Computed values

r²SCAN, with a whole hole run on FH4N-I finished: σ_abs at the first N K-edge XAS peak (FCH) = 4.495 Mb, position of the first N K-edge XANES peak (full core hole) = 406.5 eV, first-inflection energy of the nitrogen K absorption edge with a full 1s core hole = 404.0 eV, energy of the strongest N K-edge peak (full core hole) = 406.5 eV